- Cs3Li3As2 [R-3m]: GGA-PBEsol mean electron mass 0.19 electron masses
- CsLaS2 [P63/mmc]: r²SCAN mean electron mass 0.63 electron masses